Calculated properties

[DD-r2SCANH] K2HfH6 (P-62m): calculated max. energy gap near E_F = 6.174 eV, calculated highest occupied to lowest unoccupied eigenvalue gap = 6.174 eV
[LDA] HfRhPtIn intermetallic (I-4m2, #119), (100) surface plane, 4.2 Å film (remark: doubtful: it includes the strain energy of another functional's geometry): surface energy = 1.98 J m-2
[PBEsol] Pu2Pt2In intermetallic (P4/mbm, #127) (remark: not the ground state): formation energy from the elements = -0.81 eV/atom
[LDA] In2GaP2Sb(100) surface (I-4m2, #119), 4.2 Å film: calculated energy band gap = 0.45 eV